DFT results

Compound	System	Method	Remark	Outward translational energy of desorbed GeBr₂ (estimated, 3.29 eV recoil) [eV]
initially bare Ge(100), with buckled dimers (p(2×2)), then modified (added Br: 12.5 per nm²)	recoil ejection of GeBr2 from the surface, kick along the outward normal to the group GeBr2 as a whole, which has 2 Ge-Ge bonds to the surface and whose Ge lies 1.57 Å below the highest atom, 1.28 nm² cell at 0 K	r2SCAN molecular dynamics	not checked against measurements	0.16